When interstitial H in LiBC (lithium borocarbide) (P6$_{3}$/mmc, #194) is calculated with r2SCAN, against HSE06's band edges, the donor transition level below the conduction band minimum is 0.36 eV, the acceptor level of interstitial hydrogen above the valence-band maximum is 1.24 eV and the deepest defect level measured from the nearest band edge is 0.36 eV.
We ran r2SCAN+rVV10, against HSE06's band edges on Sb on Te's site in KYTe2 (R-3m) and found that its donor transition level below the conduction band minimum is 1.97 eV, its height of the impurity acceptor level above the valence-band edge is 0.69 eV and its deepest defect level measured from the nearest band edge is 0.69 eV.
When interstitial H in sulvanite Cu3NbTe4 (P-43m) is calculated with r2SCAN+rVV10, against HSE06's band edges, the donor transition level below the conduction band minimum is 0.93 eV, the energy of the defect's acceptor level (E$_{VBM}$ = 0) is 0.90 eV and the deepest defect level measured from the nearest band edge is 0.62 eV.
We ran r2SCAN+rVV10, against HSE06's band edges on interstitial H in LiCu2I3 (Cmc21) and found that its donor transition level below the conduction band minimum is 3.22 eV, its acceptor level of interstitial hydrogen above the valence-band maximum is 1.17 eV and its deepest defect level measured from the nearest band edge is 1.17 eV.
When interstitial H in Sb$_{2}$Se$_{3}$ (antimony(III) selenide) (P2$_{1}$/c, #14) is calculated with r2SCAN+rVV10, against HSE06's band edges, the donor transition level below the conduction band minimum is 0.36 eV, the acceptor level of interstitial hydrogen above the valence-band maximum is 1.11 eV and the deepest defect level measured from the nearest band edge is 0.36 eV.
When Pb-site Na in tetragonal CsPb$_{2}$Cl$_{5}$ is calculated with r2SCAN+rVV10, against HSE06's band edges, the donor transition level below the conduction band minimum is 4.80 eV, the energy of the defect's acceptor level (E$_{VBM}$ = 0) is 1.07 eV and the deepest defect level measured from the nearest band edge is 1.07 eV.
When Zn on Al's site in Al2TeS2 (I41md) is calculated with r2SCAN+rVV10, against HSE06's band edges, the donor transition level below the conduction band minimum is 3.52 eV, the energy of the defect's acceptor level (E$_{VBM}$ = 0) is 0.87 eV and the deepest defect level measured from the nearest band edge is 0.87 eV.
When interstitial H in LuAgTe$_{2}$ (P-42$_{1}$m, #113) is calculated with r2SCAN+rVV10, against HSE06's band edges, the donor transition level below the conduction band minimum is 0.81 eV, the acceptor level of interstitial hydrogen above the valence-band maximum is 0.61 eV and the deepest defect level measured from the nearest band edge is 0.61 eV.
We ran r2SCAN+rVV10, against HSE06's band edges on interstitial H in CuSe$_{3}$Br (Pmna, #53) and found that its donor transition level below the conduction band minimum is 1.26 eV, its energy of the defect's acceptor level (E$_{VBM}$ = 0) is 0.86 eV and its deepest defect level measured from the nearest band edge is 0.86 eV.
When interstitial H in BaAsSe3 (P21/c) is calculated with r2SCAN+rVV10, against HSE06's band edges, the donor transition level below the conduction band minimum is 1.06 eV, the acceptor level of interstitial hydrogen above the valence-band maximum is 1.35 eV and the deepest defect level measured from the nearest band edge is 1.06 eV.
We ran r2SCAN, against HSE06's band edges on interstitial H in Li$_{2}$Mg$_{2}$AlP$_{3}$ (Imm2, #44) and found that its donor transition level below the conduction band minimum is 0.80 eV, its energy of the defect's acceptor level (E$_{VBM}$ = 0) is 1.39 eV and its deepest defect level measured from the nearest band edge is 0.80 eV.
When As on Se's site in Al2TeSe2 (I41md) is calculated with r2SCAN+rVV10, against HSE06's band edges, the donor transition level below the conduction band minimum is 2.84 eV, the height of the impurity acceptor level above the valence-band edge is 0.87 eV and the deepest defect level measured from the nearest band edge is 0.87 eV.
We ran r2SCAN+rVV10, against HSE06's band edges on H_i in Cs2NaSbCl6 double perovskite (Fm-3m, no. 225) and found that its donor transition level below the conduction band minimum is 1.88 eV, its energy of the defect's acceptor level (E$_{VBM}$ = 0) is 2.01 eV and its deepest defect level measured from the nearest band edge is 1.88 eV.
We ran r2SCAN, against HSE06's band edges on P on S's site in ZnAl2S4 (P21) and found that its donor transition level below the conduction band minimum is 3.83 eV, its height of the impurity acceptor level above the valence-band edge is 0.93 eV and its deepest defect level measured from the nearest band edge is 0.93 eV.
When Se-site As in Ba$_{2}$SiSe$_{4}$ (P2$_{1}$/m, #11) is calculated with r2SCAN, against HSE06's band edges, the donor transition level below the conduction band minimum is 2.60 eV, the height of the impurity acceptor level above the valence-band edge is 1.22 eV and the deepest defect level measured from the nearest band edge is 1.22 eV.
We ran r2SCAN, against HSE06's band edges on interstitial H in NaScSe$_{2}$ (R-3m, #166) and found that its donor transition level below the conduction band minimum is 0.92 eV, its energy of the defect's acceptor level (E$_{VBM}$ = 0) is 1.29 eV and its deepest defect level measured from the nearest band edge is 0.92 eV.
We ran r2SCAN+rVV10, against HSE06's band edges on a F vacancy in Sr$_{2}$TeF$_{2}$ (I4/mmm, #139) and found that its donor transition level below the conduction band minimum is 1.73 eV, its energy of the defect's acceptor level (E$_{VBM}$ = 0) is 2.94 eV and its deepest defect level measured from the nearest band edge is 1.44 eV.
When interstitial H in Rb$_{2}$SnO$_{3}$ (rubidium stannate) (Cmcm, #63) is calculated with r2SCAN, against HSE06's band edges, the donor transition level below the conduction band minimum is 0.30 eV, the acceptor level of interstitial hydrogen above the valence-band maximum is 3.63 eV and the deepest defect level measured from the nearest band edge is 0.30 eV.
We ran r2SCAN, against HSE06's band edges on Pb-site Tl in Pb$_{3}$Ta$_{4}$O$_{13}$ (R3m, #160) and found that its donor transition level below the conduction band minimum is 3.10 eV, its energy of the defect's acceptor level (E$_{VBM}$ = 0) is 1.19 eV and its deepest defect level measured from the nearest band edge is 1.19 eV.
When interstitial H in caesium silver antimony chloride double perovskite (Fm-3m, #225) is calculated with r2SCAN+rVV10, against HSE06's band edges, the donor transition level below the conduction band minimum is 1.34 eV, the energy of the defect's acceptor level (E$_{VBM}$ = 0) is 0.81 eV and the deepest defect level measured from the nearest band edge is 0.81 eV.
When Ca-site Na in Li$_{2}$Ca$_{3}$S$_{4}$ (R-3m, #166) is calculated with r2SCAN, against HSE06's band edges, the donor transition level below the conduction band minimum is 3.78 eV, the height of the impurity acceptor level above the valence-band edge is 0.33 eV and the deepest defect level measured from the nearest band edge is 0.33 eV.
We ran r2SCAN+rVV10, against HSE06's band edges on Sn-site In in TlSnBr$_{3}$ (Cmcm, #63) and found that its donor transition level below the conduction band minimum is 1.12 eV, its energy of the defect's acceptor level (E$_{VBM}$ = 0) is 1.12 eV and its deepest defect level measured from the nearest band edge is 1.12 eV.
We ran r2SCAN+rVV10, against HSE06's band edges on Br-site Se in CsPdBr$_{3}$ (P2$_{1}$/c, #14) and found that its donor transition level below the conduction band minimum is 1.73 eV, its energy of the defect's acceptor level (E$_{VBM}$ = 0) is 2.05 eV and its deepest defect level measured from the nearest band edge is 0.75 eV.
We ran r2SCAN+rVV10, against HSE06's band edges on Br-site Se in Na$_{2}$HfBr$_{6}$ (R-3, #148) and found that its donor transition level below the conduction band minimum is 3.31 eV, its energy of the defect's acceptor level (E$_{VBM}$ = 0) is 1.98 eV and its deepest defect level measured from the nearest band edge is 1.98 eV.